{"formula": "F12KSc3Tl2", "sg": "R-3m", "xc": "r2SCAN shifted to the HSE06 gap", "refractive index in the long-wavelength limit": 1.56, "high-frequency dielectric constant": 2.43, "refractive index at 589 nm": 1.58, "long-wavelength Δn": 0.048, "double refraction for 589 nm light": 0.051, "Vd": 49}
{"formula": "C9H12N2O4", "sg": "P21", "xc": "r2SCAN+rVV10 shifted to the HSE06 gap", "refractive index in the long-wavelength limit": 1.76, "high-frequency dielectric constant": 3.10, "refractive index at 589 nm": 1.82, "long-wavelength Δn": 0.109, "double refraction for 589 nm light": 0.101, "Vd": 16}
{"formula": "BaCl8H2Pd", "sg": "P-1", "xc": "r2SCAN+rVV10 shifted to the HSE06 gap", "refractive index in the long-wavelength limit": 2.09, "high-frequency dielectric constant": 4.38, "refractive index at 589 nm": 2.26, "long-wavelength Δn": 0.103, "double refraction for 589 nm light": 0.135, "direct optical absorption onset E_onset at 1 μm⁻¹ [eV]": 2.60}
{"formula": "F7LaRh", "sg": "P21/c", "xc": "r2SCAN shifted to the HSE06 gap", "refractive index in the long-wavelength limit": 1.65, "high-frequency dielectric constant": 2.74, "refractive index at 589 nm": 1.74, "long-wavelength Δn": 0.063, "double refraction for 589 nm light": 0.150, "direct optical absorption onset E_onset at 1 μm⁻¹ [eV]": 2.39}
{"formula": "Co(OH)F", "sg": "R3m", "xc": "r2SCAN+U+rVV10 shifted to the HSE06 gap", "refractive index in the long-wavelength limit": 1.60, "high-frequency dielectric constant": 2.55, "refractive index at 589 nm": 1.61, "long-wavelength Δn": 0.031, "double refraction for 589 nm light": 0.036, "Vd": 56}
{"formula": "sodium arsenide", "sg": "P63/mmc", "xc": "r2SCAN shifted to the HSE06 gap", "refractive index in the long-wavelength limit": 2.73, "high-frequency dielectric constant": 7.45, "refractive index at 589 nm": 3.08, "long-wavelength Δn": 0.028, "double refraction for 589 nm light": 0.183, "direct optical absorption onset E_onset at 1 μm⁻¹ [eV]": 0.82}
{"formula": "Cd2O6SbY", "sg": "R3", "xc": "r2SCAN shifted to the HSE06 gap", "refractive index in the long-wavelength limit": 1.97, "high-frequency dielectric constant": 3.87, "refractive index at 589 nm": 2.01, "long-wavelength Δn": 0.041, "double refraction for 589 nm light": 0.044, "Vd": 32}
{"formula": "CeN3PuSr", "sg": "P21/m", "xc": "r2SCAN shifted to the HSE06 gap", "refractive index in the long-wavelength limit": 3.69, "high-frequency dielectric constant": 13.6, "refractive index at 589 nm": 2.66, "long-wavelength Δn": 0.979, "double refraction for 589 nm light": 0.534, "direct optical absorption onset E_onset at 1 μm⁻¹ [eV]": 0.94}
{"formula": "HO3PoRb", "sg": "P-1", "xc": "r2SCAN shifted to the HSE06 gap+SOC", "refractive index in the long-wavelength limit": 1.90, "high-frequency dielectric constant": 3.60, "refractive index at 589 nm": 1.95, "long-wavelength Δn": 0.145, "double refraction for 589 nm light": 0.172, "Vd": 22}
{"formula": "BiOF", "sg": "P21/c", "observed": "BiOF (zavaritskite, P4/nmm): refractive index 2.213 (at 589 nm)", "xc": "r2SCAN shifted to the HSE06 gap+SOC", "refractive index in the long-wavelength limit": 2.10, "high-frequency dielectric constant": 4.40, "refractive index at 589 nm": 2.18, "long-wavelength Δn": 0.063, "double refraction for 589 nm light": 0.089, "Vd": 18}
{"formula": "Cl3La3O6U", "sg": "P63/m", "xc": "r2SCAN shifted to the HSE06 gap", "refractive index in the long-wavelength limit": 2.09, "high-frequency dielectric constant": 4.37, "refractive index at 589 nm": 2.15, "long-wavelength Δn": 0.041, "double refraction for 589 nm light": 0.046, "Vd": 24}
{"formula": "RbMnScTe3", "sg": "Cmcm", "xc": "r2SCAN+rVV10 shifted to the HSE06 gap", "refractive index in the long-wavelength limit": 2.69, "high-frequency dielectric constant": 7.22, "refractive index at 589 nm": 3.39, "long-wavelength Δn": 0.320, "double refraction for 589 nm light": 0.874, "direct optical absorption onset E_onset at 1 μm⁻¹ [eV]": 2.03}
{"formula": "HPRb2Zn", "sg": "P21/m", "xc": "r2SCAN+rVV10 shifted to the HSE06 gap", "refractive index in the long-wavelength limit": 2.23, "high-frequency dielectric constant": 4.96, "refractive index at 589 nm": 2.50, "long-wavelength Δn": 0.410, "double refraction for 589 nm light": 0.660, "direct optical absorption onset E_onset at 1 μm⁻¹ [eV]": 2.70}
{"formula": "F4Tl2V", "sg": "I4/mmm", "xc": "r2SCAN+U shifted to the HSE06 gap", "refractive index in the long-wavelength limit": 1.89, "high-frequency dielectric constant": 3.57, "refractive index at 589 nm": 1.96, "long-wavelength Δn": 0.022, "double refraction for 589 nm light": 0.029, "direct optical absorption onset E_onset at 1 μm⁻¹ [eV]": 2.11}
{"formula": "Y2OSeF2", "sg": "P63/m", "xc": "r2SCAN shifted to the HSE06 gap", "refractive index in the long-wavelength limit": 2.11, "high-frequency dielectric constant": 4.46, "refractive index at 589 nm": 2.18, "long-wavelength Δn": 0.102, "double refraction for 589 nm light": 0.124, "Vd": 22}
{"formula": "AsNaPb", "sg": "P63mc", "xc": "r2SCAN+rVV10 shifted to the HSE06 gap", "refractive index in the long-wavelength limit": 3.59, "high-frequency dielectric constant": 12.9, "refractive index at 589 nm": 4.86, "long-wavelength Δn": 0.274, "double refraction for 589 nm light": 1.004, "direct optical absorption onset E_onset at 1 μm⁻¹ [eV]": 0.89}